Computed values

Crystal; Symmetry; Case; Theory; Remark; Result
an isolated pair of neutral P and Te atoms; -; lowest electronic state found; scalar-relativistic r2SCAN; -; "HOMO eigenvalue at an interatomic distance of 0.6 Å -3.21 eV; HOMO eigenvalue at an interatomic distance of 0.7 Å -2.87 eV; HOMO eigenvalue at an interatomic distance of 0.8 Å -2.86 eV; HOMO eigenvalue at an interatomic distance of 0.9 Å -2.80 eV; HOMO eigenvalue at an interatomic distance of 1 Å -2.79 eV; HOMO eigenvalue at an interatomic distance of 1.1 Å -2.82 eV"
the intermediate in the aqueous cleavage of the Si-H bond of Si(GeH3)2(SiH3)-H (a cluster model of SiGe) by HF2⁻; -; "3 further explicit waters, etchant at 1 mol/L, associative path; at this point: adduct"; ωB97M-V/SMD//B3LYP-D4; -; "Si–H(leaving group) Wiberg bond index 0.91; IAO charge on the central Si atom 0.46 e; leaving-hydrogen IAO charge -0.15 e; Wiberg bond index of the newly formed Si–F bond 0.30"
thermal ALD of Ru on Ru(0001) from Ru(Me-amd)2(CO)2, then AlH3(N(CH3)3); -; doses: 10 Pa for 2 s then 100 Pa for 10 s, with 5 s purges, Me-amd: N,N'-dimethylacetamidinate; a mean-field microkinetic model on rev-vdW-DF2 (worse than guessing on published processes); "this model missed its lab check; the model has no sink for the precursor's carbon, so any that stays limits growth; by-products leave only because the model's crowding weakens their binding; the cycles deposit an excess of the co-reactant's metal, off the film's composition, with solid AlN favoured; the co-reactant alone keeps depositing its own metal"; net growth per cycle of ruthenium at a deposition temperature of 300 °C 0.22 atoms/nm²
corundum (aluminum(III) oxide); -; vacancy–H complex (v_Al–H_i), defect charge of -2; r2SCAN; -; "Q_O (Bader, single atom at r = 1.4 Å from the defect centre) -1.57 e; q_Bader(O) averaged over 2 atoms 2.0 Å from the defect center -1.64 e; q_Bader(O) averaged over 2 atoms 2.3 Å from the defect center -1.65 e; Q_Al (Bader, single atom at r = 2.5 Å from the defect centre) 2.51 e; Q_O (Bader, single atom at r = 2.6 Å from the defect centre) -1.64 e; Q_Al (Bader, single atom at r = 2.7 Å from the defect centre) 2.51 e"
half-monolayer (2×1) phase of O in triply coordinated sites on Mo(110); -; "F atom (bonded to Hf, and to Mo of the surface; one of 2 alike) of intact adsorbed HfF4, adsorbate coverage of 0.89 per nm²"; r2SCAN on r2SCAN+rVV10 geometries; -; "Q_Bader of F (ground state) -0.74 e; Bader charge on F in the core-hole state, including the charge of the hole -0.03 e; adsorbate's uptake of Bader electrons in response to core ionisation (overstates the charge transfer) 0.28; range of initial-state F 1s core-level shifts among like atoms (max − min) 0.30 eV"
amorphous In-Ga-Zn-O (In:Ga:Zn = 1:1:4); -; "O atom (bonded to 1 In and 3 Zn; 3.30 Å from the defect) at an O vacancy holding one H (charge +1; as H on metal; the missing O was bonded to 4 Zn; nearest metals Zn at 2.1 Å, Zn at 2.3 Å, Zn at 2.4 Å, Zn at 2.6 Å and Zn at 3.3 Å)"; LAK on r2SCAN geometries; "such values missed their lab check; a learned potential made the glass; includes a lasting rearrangement of the glass; the sign means little, as η is near 1"; C_Q(¹⁷O) -1.87 MHz
Al(CH3CH(CH2)CH3)3Br* → Al(CH3CH(CH2)CH3)3* + Br* on the Al-terminated Al3Ta(110) surface; -; -; rev-vdW-DF2; this method missed its lab check; ETS − EIS, with the adsorbed reactant as initial state 0.43 eV
hexagonal Hg3Sr; P6_3/mmc, No. 194; r2SCAN-relaxed structure; PBEsol; -; mean Fermi velocity vF 7.79 ×10⁵ m/s
interstitial N at the Σ5 (210)[001] symmetric tilt grain boundary in L12 Al3Sc; -; 0.89 solute atoms per nm²; r2SCAN; -; "shortest N–Al interatomic distance 1.93 Å; shortest N–Sc interatomic distance 2.17 Å; segregation-induced normal expansion of the grain boundary, relative to the undecorated boundary 0.05 Å"
gas-phase dissociative ionization e⁻ + B(OiPr) → B + OiPr⁺ (rearranged) + 2 e⁻; -; -; B2GP-PLYP-D3(BJ)//ωB97X-D3(BJ); not checked against measurements; thermochemical threshold at 0 K 11.91 eV
amorphous In-Ga-Zn-O (In:Ga:Zn = 1:3:2); -; Ga atom (bonded to 6 O at 1.91 to 2.34 Å), defect-free, melt-quenched sample 1; LAK on r2SCAN geometries; "such values missed their lab check; a learned potential made the glass"; ⁷¹Ga quadrupolar coupling constant C_Q 19.7 MHz
4H-SiC(0001), with one H on each top Si atom, after adsorbing 24.4 O per nm²; -; reaction 1/2 O2(g) → O(surface), lateral cell area of 0.98 nm²; r2SCAN+rVV10; "this method missed its lab check on metals; a rebuilt layer, which a real surface needn't reach; on the hexagonally stacked one of this polytype's two terraces"; "average reaction energy from zero to this coverage -3.75 eV; avg. reaction energy, initial coverage 12.2 nm⁻², final coverage as stated -3.00 eV"
coherent rutile TiO2/SnO2 multilayer with periodic (001) stacking; -; 3 and 1 cation planes in turn, stress-free, space group Imma, the ideal rutile cell's axes a ≤ b, single domain at 0 K and fixed strain; PBEsol; "the same calculation in r2SCAN+rVV10 missed its lab check; undoped rutile TiO2 comes out much too soft"; "mean static dielectric constant ε0 150; out-of-plane static dielectric constant 188; εa(0) 132; total (electronic + ionic) dielectric constant along b 132; static permittivity εc 188"
SiI3N(CH3)2(a) → SiI2N(CH3)2(a) + I(a) on the Si-terminated (111) face of TiSi2, Strukturbericht C54; -; -; RPBE//rev-vdW-DF2; the reactant is unbound in this method, so this means little; ETS − EIS, with the adsorbed reactant as initial state 0.44 eV
gas-phase dissociative ionization e⁻ + AlCl2(NHMe) → AlCl2⁺ + NHMe + 2 e⁻; -; -; B2GP-PLYP-D3(BJ)//ωB97X-D3(BJ); not checked against measurements; thermochemical threshold at 0 K 12.07 eV
amorphous In-Ga-Zn oxide (In:Ga:Zn = 3:1:1); -; O atom (bonded to 4 In at 2.13 to 2.35 Å), defect-free, quenched sample 1; r2SCAN; "such values missed their lab check; a learned potential made the glass"; "C_Q(¹⁷O) 3.44 MHz; quadrupole asymmetry parameter η 0.81"